With PBEsol, we obtain for LiAg3H4F8 (R-3m) an effective mass of electrons of 0.60 m0.
With PBE, we obtain for a sheet of CdZnCl4 a calculated direct band gap of 4.018 eV.
Calculations on CoPdNi2Si8 (Cm) (-0.8% (001) biaxial strain) with MACE-MPA-0 (machine-learned potential) yield a ΔE vs. the undeformed cell of 0.916 meV per atom and an average in-plane normal stress (+ tensile, − compressive) of -1.296 GPa.
Calculations on Li2Co3NbO8 (P63mc) (under uniaxial strain of +2.4% in the [11-20] direction) with PBE yield a ΔE vs. the undeformed cell of 3.322 meV per atom and a uniaxial stress σ (positive in tension) of 4.852 GPa.
Calculations on Ba2ZrPbO6 (P4/mmm) ([001] axis strained by +2%, remaining dimensions unchanged) with PBEsol yield a mean nearest-neighbor separation of 2.283 Å, a minimum first-shell distance around Zr of 2.090 Å and a maximum distance from Zr to its first-shell neighbors of 2.116 Å.
With r2SCAN+rVV10, we obtain for TiVC2 (R-3m) (fixed TiTaC2 cell) an electronic DOS in a window of about ±0.2 eV centered on the Fermi energy of 0.440 states/eV per atom.
With LDA, we obtain for WZ AlAs (fixed GaAs cell) a calculated VBM–CBM gap of 1.76 eV. In experiments on unstrained AlAs (phase not stated), the band gap is 2.2 eV (at 0 or 4 K).
Calculations on SnWO5 (Pm) (+0.75% (010) biaxial strain) with r²SCAN yield a lattice parameter a of 3.821 Å, a b of 3.774 Å, a lattice parameter c of 6.746 Å, a crystallographic density D_x of 6.588 g/cm3, a mean nearest-neighbor separation of 1.894 Å and a minimum first-shell distance around W of 1.799 Å.